Simulation summary

tungsten disulfide (WS2), sheet
functional: hybrid DFT (HSE06)
ionization potential: 6.20 eV

WSeTe, sheet, 180°-twisted bilayer, Te-on-Se stacking
functional: DFT-LDA
remark: doubtful
ionization potential: 5.27 eV

WSSe, sheet, parallel-stacked bilayer, S on top of W
functional: DFT-LDA
remark: doubtful
ionization potential: 4.66 eV

ordered GaSe0.5S0.5, sheet
functional: r²SCAN+rVV10
remark: doubtful
ionization potential: 6.25 eV

molybdenum diselenide (MoSe2), sheet, bilayer, 180° twist, Se above a hollow site
functional: r²SCAN+rVV10
ionization potential: 5.30 eV

MoTe2, sheet, two layers, parallel, Te over Te
functional: DFT-LDA
ionization potential: 5.14 eV

ordered In0.5Ga0.5S, sheet, bilayer, parallel stacking, S above a hollow site
functional: r²SCAN+D3(BJ)
remark: doubtful
ionization potential: 5.89 eV

MoSSe, sheet, bilayer, parallel stacking, S above a hollow site
functional: DFT (r2SCAN)
remark: doubtful
ionization potential: 4.57 eV

BiSbTe3, sheet, two layers, turned 180°, Te over Sb
functional: PBEsol+D3(BJ)
ionization potential: 4.86 eV

InTe, sheet, two layers, parallel, Te over a hollow
functional: HSE03
remark: doubtful
ionization potential: 5.24 eV

BiSbSe2Te, sheet, bilayer, 180° twist, Se on top of Se
functional: PBEsol+D3(BJ)
ionization potential: 5.28 eV

gallium selenide (GaSe), sheet, bilayer, 180° twist, Se above a hollow site
functional: vdW-DF-cx
ionization potential: 5.44 eV